First-principles data

compound & symmetry & system & theory & remark & result \\
\hline
tetragonal Mg$_{2}$Au$_{9}$Zn & P4/mmm, no. 123 & neutral vacant Mg site (VMg), 24-atom simulation cell, with respect to the elemental phases & BEEF-vdW & doubtful: it includes the strain energy of another functional's geometry & formation enthalpy 1.36 eV \\
monoclinic Ta$_{2}$Mo$_{2}$SSe$_{7}$ & Pm, no. 6 & Bi on the Se site (BiSe) (site 4 of 7), sublattice concentration 1/14 & optB88-vdW & doubtful: it includes the strain energy of another functional's geometry & substitutional energy 2.18 eV \\
monoclinic HfTa$_{5}$W$_{6}$ & C2/m, no. 12 & neutral vacant W site (VW) (14-fold site), 24-atom simulation cell, with respect to the elemental phases & GGA-PBEsol & - & formation enthalpy 2.87 eV \\
monoclinic Ca$_{4}$Ag$_{4}$Te$_{4}$I$_{3}$Cl & Cm, no. 8 & - & rev-vdW-DF2 & doubtful: the cell and its end members may not have kept one structure & ΔE$_{mix}$ vs. R-3m CaAgTeI and R-3m CaAgTeCl 7.560 meV per atom \\
Ni3Sn-type Ni$_{3}$In & - & - & GGA-PBEsol & - & mean atomic volume 12.5 Å³ per atom \\
orthorhombic tantala & Cmcm, no. 63 & neutral vacant O site (VO) (site 2 of 3), 42-atom simulation cell, O-rich chemical potentials & GGA-PBEsol & - & formation enthalpy 5.30 eV \\
tetragonal Cu$_{5}$Al$_{4}$(110) & I4/mmm, no. 139 & 11.1 Å thick layer & GGA-PBEsol & doubtful: the k-mesh, or the interpolation on it, may be too coarse & workfunction 4.53 eV \\
hexagonal Ta$_{4}$AuSiC$_{2}$ & P-6m2, no. 187 & neutral vacant C site (VC), 32-atom simulation cell & HSE06 hybrid DFT & - & density of electronic states g(E) within roughly 0.4 eV on either side of the Fermi level 0.365 states/eV per atom \\
trigonal InAl$_{5}$As$_{3}$Sb$_{3}$ & P3m1, no. 156 & Si on the Sb site (SiSb) (site 3 of 3), sublattice concentration 1/9 & DFT-LDA & - & calculated energy gap between occupied and unoccupied states 0.000 eV \\
tetragonal LaPdBi$_{2}$(101) & P4/nmm, no. 129 & 8.4 Å thick layer & r2SCAN+SOC & - & surface energy 0.62 J m⁻² \\
marcasite-type NiSe2 & Pnnm & (100) surface, 12.1 Å film & DFT-LDA & - & density of electronic states g(E) within roughly 0.2 eV on either side of the Fermi level 0.718 states/eV per atom \\
Hf2TaNbGe2 & Immm & (001) surface, 22.0 Å film & SevenNet-l3i5 (machine-learned potential) & - & surface energy 1.33 J m⁻² \\
Nb3Pd2 & I4/mmm & (101) surface, 8.3 Å film & optB88-vdW & - & workfunction 4.44 eV \\
tetragonal SrRh$_{2}$Zn$_{2}$(100) & I4/mmm, no. 139 & 8.5 Å thick layer & r2SCAN+D3(BJ)-ATM & - & density of electronic states g(E) within roughly 0.2 eV on either side of the Fermi level 0.502 states/eV per atom \\
tetragonal Ti$_{2}$Ru$_{3}$Ni$_{2}$Al$_{3}$(110) & P4mm, no. 99 & 8.5 Å thick layer & HISS & - & workfunction 4.72 eV \\
tetragonal AgZn$_{2}$Ga(110) & P4/mmm, no. 123 & 4.8 Å thick layer & r2SCAN meta-GGA & - & surface energy 0.51 J m⁻² \\
Hf2ZrTiN4 & C2/m & - & GGA-PBEsol & - & formation energy -1.95 eV/atom \\
tetragonal MoSn$_{2}$ & I4/mcm, no. 140 & Al on the Sn site (AlSn), sublattice concentration 1/16 & r2SCAN meta-GGA & - & density of electronic states g(E) within roughly 0.4 eV on either side of the Fermi level 0.474 states/eV per atom \\
monoclinic Hf$_{2}$Sn$_{2}$S$_{5}$Se$_{3}$ & Pm, no. 6 & neutral vacant Se site (VSe) (site 3 of 3), 24-atom simulation cell, with respect to the elemental phases & SevenNet-0 (machine-learned potential) & doubtful: it includes the strain energy of another functional's geometry & formation enthalpy 2.74 eV \\
Li2O & P42/mnm & (110) surface, 12.1 Å film & TASK & - & VBM depth below vacuum 2.80 eV \\
triclinic Ag$_{4}$AlGa$_{3}$Se$_{8}$ & P1, no. 1 & - & r2SCAN+SOC & doubtful: it includes the strain energy of another functional's geometry & ΔE$_{mix}$ vs. Pna21 AgAlSe$_{2}$ and Pna21 AgGaSe$_{2}$ 0.716 meV per atom \\
SnF3 & Fm-3m & Pb substituting for Sn (site 2 of 2), 1 in 8 & optB88-vdW & - & substitutional energy -0.28 eV \\
trigonal SrCaSi$_{4}$(11-20) & P-3m1, no. 164 & 5.9 Å thick layer & HSEsol & - & calculated band-gap energy 0.00 eV \\
SrGaAlSe4 & P4/nbm, no. 125 & - & HSE06 hybrid DFT & - & calculated band-gap energy 2.76 eV \\
trigonal Zr$_{6}$PtGe$_{2}$ & P31m, no. 157 & neutral vacant Zr site (VZr) (11-fold site), 27-atom simulation cell & r2SCAN meta-GGA & - & density of electronic states g(E) within roughly 0.4 eV on either side of the Fermi level 0.956 states/eV per atom \\
trigonal ZrTaCSn & P-3m1, no. 164 & O on the C site (OC) (next to 6 Zr), sublattice concentration 1/8 & MACE-MPA-0 (machine-learned potential) & - & substitutional energy -2.79 eV \\
La5Ag4Cu & P4/mmm & (101) surface, 3.6 Å film & vdW-DF-cx & - & workfunction 2.48 eV \\
hexagonal SrZnSi(11-20) & P6$_{3}$/mmc, no. 194 & 6.4 Å thick layer & GGA-PBEsol & - & density of electronic states g(E) within roughly 0.2 eV on either side of the Fermi level 0.520 states/eV per atom \\
SnSiGe2 & Pmc21 & (010) surface, 7.1 Å film, hydrogen-capped & optB86b-vdW & doubtful: it includes the strain energy of another functional's geometry & E$_{surf}$ with the bulk solid and H$_{2}$ molecules as reference states 0.558 J m⁻² \\
PtNiCuRu & Imm2 & - & HSE06 hybrid DFT & - & maximum zone-centre phonon frequency ω$_{max}$ of the modelled cell 250.9 cm^-1 \\
hexagonal HfPtAl & P-62c, no. 190 & neutral vacant Hf site (VHf), 36-atom simulation cell & HSE06 hybrid DFT & - & density of electronic states g(E) within roughly 0.4 eV on either side of the Fermi level 0.350 states/eV per atom \\
tetragonal MoPd$_{9}$Ag$_{2}$ & P4/mmm, no. 123 & - & r2SCAN+rVV10 & - & density of electronic states g(E) within roughly 0.4 eV on either side of the Fermi level 0.907 states/eV per atom \\